Q: What does DFT-HSE06 give for phosphorus on the indium site near the Al₂O₃/InP(001) interface (In-terminated InP) (at 0.9 Å into InP off interface 1, the cation-terminated InP (001) upper face bordering Al₂O₃, with bonds to 2 O and 2 P) (remark: one site in one model; shallow levels aren't counted; includes a wider rearrangement of the stack)?
A: The equilibrium trap charge state with the Fermi level at E_v of InP is 2 e and the lowest-energy charge state with the Fermi level at the InP CBM is 0.00 e.

Task: estimate the TASK result for a near-interfacial O vacancy in the HfO₂/InP(001) heterostructure (In-terminated substrate) (0.3 Å into the amorphous HfO2 from interface 1, the upper cation-terminated (001) face of InP against HfO2, at a site bonded to 1 Hf + 2 In) (remark: one site in one model; shallow levels aren't counted; includes a wider rearrangement of the stack).
Answer: equilibrium trap charge state with the Fermi level at E_v of InP 1 e and lowest-energy charge state with the Fermi level at the InP CBM 0.00 e